{"compound": "a Si dangling bond (backed by three O) with added Cl near the interface of SiO2 on Si0.75Ge0.25(001) strained to Si", "system": "3.6 Å into the amorphous SiO2 from interface 2", "method": "HSE06", "remark": "one site in one model; the site was built around H, so may be tight; a lower structure may be missing; not checked against measurements", "passivation reaction energy relative to Cl2 molecules, with the Fermi level at Si0.75Ge0.25 midgap (negative if exothermic) [eV]": -3.61, "ΔE_pass for HCl → 1/2 H2 passivation (exothermic < 0), E_F at midgap of Si0.75Ge0.25 [eV]": -2.64}